When LiNi₂Se₂ (lithium nickel selenide) (space group No. 164) is calculated with r²SCAN, the bulk modulus K is 62 GPa.

We ran r²SCAN on the Mg-Ag-Al compound MgAg₆Al₃ (space group No. 11) and found that its bulk modulus K is 99 GPa.

We ran r²SCAN on V₂Cu₃Sb₄ (vanadium copper antimonide) (space group No. 194) and found that its bulk modulus K is 98 GPa.

When NiGaAl (space group F-43m) is calculated with PBEsol, the bulk modulus K is 123 GPa.